| formula | system | theory | remark | internuclear distance of the indium-oxygen bond [Å] | internuclear distance of the indium-carbon bond [Å] | distance from In to the nearest surface O atom [Å] | longest adsorbate–surface In–O bond [Å] | vertical offset Δz from the highest non-H atom of the pre-adsorption surface [Å] |
|---|---|---|---|---|---|---|---|---|
| hydroxylated rutile SnO2(110) with 4.7 terminal and 4.7 bridging OH per nm² | In atom (in CH4InO; bonded to O and C, and to 2 O of the surface) of the adsorbed product of the step O-InMe2* + H2O → O-InMe(OH)* + CH4 (earlier: InMe3 binds at O-H and loses Me as CH4), surface coverage 0.78 nm⁻² | r2SCAN+rVV10 | the product may have lower forms | 2.07 | 2.13 | 2.10 | 2.14 | 1.1 |